DFT results

AgGa3 [P4/mmm]
functional: TM
theoretical band gap: 0.0 eV

B6TaW2 [R-3m], -1.5% strain applied along the [11-20] axis
functional: hybrid DFT (HSE06)
theoretical band gap: 0.0 eV